Computed values

crystal; space group; case; theory; workfunction [eV]
Ca3Al2Ge4; C2/m; (110) surface, 15.4 Å film; PBEsol; 3.40
InGa3AsSb3; Cm; (010) surface, 11.0 Å film; r2SCAN; 4.39